DFT results

| compound | symmetry | method | result | experiment |
|---|---|---|---|---|
| CaHf(BO3)2 | R-3c | GGA-PBE | mass per unit volume 4.79 g cm⁻³; energy relative to competing phases 10 meV per atom; cohesive energy of the solid 6.90 eV atom⁻¹ | - |
| BaMn(SeO4)2 | P321 | r²SCAN | mass per unit volume 4.18 g cm⁻³; energy relative to competing phases 132 meV per atom; cohesive energy of the solid 4.26 eV atom⁻¹ | - |
| CaTh2Ti2N6 | I4/mmm | r²SCAN | mass per unit volume 7.43 g cm⁻³; cohesive energy of the solid 6.42 eV atom⁻¹ | - |
| Li5Ga2Al3S10 | C2 | GGA-PBE | mass per unit volume 2.37 g cm⁻³; energy relative to competing phases 7 meV per atom; cohesive energy of the solid 3.89 eV atom⁻¹ | - |
| Ti2MoAl | Fm-3m | r²SCAN | mass per unit volume 5.71 g cm⁻³; energy relative to competing phases 8 meV per atom; cohesive energy of the solid 4.99 eV atom⁻¹; N(EF) 0.73 per eV per atom | - |
| BaVNiAs2 | P4/nmm | r²SCAN | mass per unit volume 6.23 g cm⁻³; energy relative to competing phases 2 meV per atom; cohesive energy of the solid 4.23 eV atom⁻¹; N(EF) 0.51 per eV per atom | - |
| LiTlO2 | P-4m2 | r²SCAN | mass per unit volume 7.80 g cm⁻³; cohesive energy of the solid 3.59 eV atom⁻¹ | - |
| FeI3 | R-3 | r2SCAN+rVV10 | mass per unit volume 5.24 g cm⁻³; energy relative to competing phases 11 meV per atom; cohesive energy of the solid 2.61 eV atom⁻¹ | - |
| Ca2MnCrO6 | P2_1/c | r2SCAN+U | mass per unit volume 4.53 g cm⁻³ | - |
| TlCrBr3 | C2/c | r²SCAN | mass per unit volume 5.45 g cm⁻³; energy relative to competing phases 6 meV per atom; cohesive energy of the solid 2.91 eV atom⁻¹ | - |
| LiAuAl2 | Fm-3m | r²SCAN | mass per unit volume 7.19 g cm⁻³; cohesive energy of the solid 3.43 eV atom⁻¹; N(EF) 0.17 per eV per atom | - |
| LiCu5Si2 | Pmm2 | r²SCAN | mass per unit volume 6.76 g cm⁻³; energy relative to competing phases 43 meV per atom; cohesive energy of the solid 3.91 eV atom⁻¹; N(EF) 0.26 per eV per atom | - |
| ScNbCo2Sb2 | I-42d | GGA-PBE | mass per unit volume 7.64 g cm⁻³; energy relative to competing phases -110 meV per atom; cohesive energy of the solid 5.05 eV atom⁻¹ | - |
| SbTeI | C2/m | r2SCAN+D3 | mass per unit volume 5.81 g cm⁻³; energy relative to competing phases -24 meV per atom | SbTeI (orthorhombic): density 5.96 g/cm³ (X-ray density) |
| Hg4OF2 | I-42d | r2SCAN+rVV10 | mass per unit volume 10.08 g cm⁻³; energy relative to competing phases 26 meV per atom; cohesive energy of the solid 1.97 eV atom⁻¹ | - |
| Er3Ni2Al2Si2 | Amm2 | r²SCAN | mass per unit volume 7.17 g cm⁻³; energy relative to competing phases 118 meV per atom; N(EF) 0.57 per eV per atom | - |